First-principles data

baddeleyite-type HfO2, Re incorporated on the Hf sublattice, in its lowest form at each charge
functional: DD-r²SCAN
remark: the supercell may bias an open shell's anisotropy; not checked against measurements
lowest eigenvalue of the elastic dipole tensor in charge state -1, with the Fermi level at the VBM (positive for lattice expansion): -4.3 eV
elastic dipole tensor, middle principal component, q = -1, EF at VBM, positive if the defect expands the lattice: 3.1 eV
highest elastic dipole principal value for the defect with charge -1, Fermi level at the top of the valence band (expansion positive): 6.9 eV

GaN, Cr incorporated on the Ga sublattice, in its lowest form at each charge
functional: DD-r²SCAN
remark: not checked against measurements
lowest eigenvalue of the elastic dipole tensor in charge state -1, with the Fermi level at the VBM (positive for lattice expansion): 5.2 eV
elastic dipole tensor, middle principal component, q = -1, EF at VBM, positive if the defect expands the lattice: 6.2 eV
highest elastic dipole principal value for the defect with charge -1, Fermi level at the top of the valence band (expansion positive): 6.2 eV

θ-Al2O3 [C2/m], H at an interstitial site, in the lowest form on its migration path
functional: r²SCAN
remark: not checked against measurements
lowest eigenvalue of the elastic dipole tensor in charge state +1, with the Fermi level at the VBM (positive for lattice expansion): -0.8 eV
elastic dipole tensor, middle principal component, q = +1, EF at VBM, positive if the defect expands the lattice: 3.5 eV
highest elastic dipole principal value for the defect with charge +1, Fermi level at the top of the valence band (expansion positive): 6.0 eV

4H-SiC, Ru incorporated on the Si sublattice, in its lowest form at each charge
functional: HSE06
remark: not checked against measurements
lowest eigenvalue of the elastic dipole tensor in charge state +1, with the Fermi level at the VBM (positive for lattice expansion): 3.4 eV
elastic dipole tensor, middle principal component, q = +1, EF at VBM, positive if the defect expands the lattice: 7.0 eV
highest elastic dipole principal value for the defect with charge +1, Fermi level at the top of the valence band (expansion positive): 8.4 eV

AlN, Y incorporated on the Al sublattice, in its lowest form at each charge
functional: DD-r²SCAN
remark: not checked against measurements
lowest eigenvalue of the elastic dipole tensor in charge state 0 (positive for lattice expansion): 13.9 eV
intermediate eigenvalue of the elastic dipole tensor in charge state 0 (positive for lattice expansion): 19.4 eV
elastic dipole tensor, max. principal value (q = 0, > 0 for expansion): 19.4 eV

Si, O at an interstitial site paired with a substitutional N dopant, in its lowest form at each charge
functional: r²SCAN
lowest eigenvalue of the elastic dipole tensor in charge state +1, with the Fermi level at the VBM (positive for lattice expansion): -14.0 eV
elastic dipole tensor, middle principal component, q = +1, EF at VBM, positive if the defect expands the lattice: -12.5 eV
highest elastic dipole principal value for the defect with charge +1, Fermi level at the top of the valence band (expansion positive): -0.4 eV

GaAs, Ga-site vacancy, in its lowest form at each charge
functional: r²SCAN
lowest eigenvalue of the elastic dipole tensor in charge state -1, with the Fermi level at the VBM (positive for lattice expansion): -8.3 eV
elastic dipole tensor, middle principal component, q = -1, EF at VBM, positive if the defect expands the lattice: -7.6 eV
highest elastic dipole principal value for the defect with charge -1, Fermi level at the top of the valence band (expansion positive): -2.5 eV

InGaZnO4 [P2/m], Zn on Ga's site, with its cations ordered, in its lowest form at each charge
functional: r²SCAN
remark: not checked against measurements
lowest eigenvalue of the elastic dipole tensor in charge state -1, with the Fermi level at the VBM (positive for lattice expansion): -1.0 eV
elastic dipole tensor, middle principal component, q = -1, EF at VBM, positive if the defect expands the lattice: 2.4 eV
highest elastic dipole principal value for the defect with charge -1, Fermi level at the top of the valence band (expansion positive): 4.7 eV

alpha-quartz GeO2 [P3121], interstitial H, in the lowest form on its migration path
functional: r²SCAN
remark: a rival form or path lies close; not checked against measurements
lowest eigenvalue of the elastic dipole tensor in charge state +1, with the Fermi level at the VBM (positive for lattice expansion): -2.1 eV
elastic dipole tensor, middle principal component, q = +1, EF at VBM, positive if the defect expands the lattice: 0.4 eV
highest elastic dipole principal value for the defect with charge +1, Fermi level at the top of the valence band (expansion positive): 2.1 eV

α-quartz SiO2 [P3_221], O-site vacancy paired with B incorporated on the Si sublattice, in its lowest form at each charge
functional: HSE06
remark: the supercell may bias an open shell's anisotropy; not checked against measurements
lowest eigenvalue of the elastic dipole tensor in charge state 0 (positive for lattice expansion): -3.3 eV
intermediate eigenvalue of the elastic dipole tensor in charge state 0 (positive for lattice expansion): -3.1 eV
elastic dipole tensor, max. principal value (q = 0, > 0 for expansion): 1.0 eV

hexagonal La2O3, Ni incorporated on the La sublattice, in its lowest form at each charge
functional: DD-r²SCAN
remark: the supercell may bias an open shell's anisotropy; not checked against measurements
lowest eigenvalue of the elastic dipole tensor in charge state 0 (positive for lattice expansion): -9.4 eV
intermediate eigenvalue of the elastic dipole tensor in charge state 0 (positive for lattice expansion): -9.3 eV
elastic dipole tensor, max. principal value (q = 0, > 0 for expansion): 0.8 eV

C [Fd-3m], N on C's site next to a vacancy of C, in the lowest form on its migration path
functional: r²SCAN
remark: this method missed its lab check
lowest eigenvalue of the elastic dipole tensor in charge state 0 (positive for lattice expansion): -7.2 eV
intermediate eigenvalue of the elastic dipole tensor in charge state 0 (positive for lattice expansion): 0.2 eV
elastic dipole tensor, max. principal value (q = 0, > 0 for expansion): 8.3 eV

rutile SnO2 [P4_2/mnm], H at an interstitial site paired with In incorporated on the Sn sublattice, in its lowest form at each charge
functional: DD-r²SCAN
remark: the supercell may bias an open shell's anisotropy; not checked against measurements
lowest eigenvalue of the elastic dipole tensor in charge state +1, with the Fermi level at the VBM (positive for lattice expansion): 1.1 eV
elastic dipole tensor, middle principal component, q = +1, EF at VBM, positive if the defect expands the lattice: 10.8 eV
highest elastic dipole principal value for the defect with charge +1, Fermi level at the top of the valence band (expansion positive): 18.8 eV

MnP-type NiSi, Ga incorporated on the Si sublattice
functional: PBEsol
remark: not checked against measurements
algebraically smallest eigenvalue of Pij, the elastic dipole tensor (positive if the crystal expands): 1.9 eV
second-largest principal component of the elastic dipole tensor (positive if the defect expands the lattice): 2.2 eV
largest eigenvalue of the defect force-dipole tensor (positive when the defect expands the lattice): 3.1 eV

InP, P-on-In antisite defect paired with O incorporated on the P sublattice, in its lowest form at each charge
functional: HSE06
lowest eigenvalue of the elastic dipole tensor in charge state +1, with the Fermi level at the VBM (positive for lattice expansion): -18.2 eV
elastic dipole tensor, middle principal component, q = +1, EF at VBM, positive if the defect expands the lattice: -18.2 eV
highest elastic dipole principal value for the defect with charge +1, Fermi level at the top of the valence band (expansion positive): 2.2 eV

monoclinic ZrO2 [P2_1/c], H at an interstitial site paired with C incorporated on the O sublattice, in its lowest form at each charge
functional: DD-r²SCAN
remark: not checked against measurements
lowest eigenvalue of the elastic dipole tensor in charge state +3, with the Fermi level at the VBM (positive for lattice expansion): 2.3 eV
elastic dipole tensor, middle principal component, q = +3, EF at VBM, positive if the defect expands the lattice: 11.8 eV
highest elastic dipole principal value for the defect with charge +3, Fermi level at the top of the valence band (expansion positive): 17.7 eV

BN [F-43m], B-site vacancy paired with In incorporated on the B sublattice, in the lowest form on its migration path
functional: r²SCAN
remark: a rival form or path lies close; not checked against measurements
lowest eigenvalue of the elastic dipole tensor in charge state -3, with the Fermi level at the VBM (positive for lattice expansion): 27.8 eV
elastic dipole tensor, middle principal component, q = -3, EF at VBM, positive if the defect expands the lattice: 52.8 eV
highest elastic dipole principal value for the defect with charge -3, Fermi level at the top of the valence band (expansion positive): 59.5 eV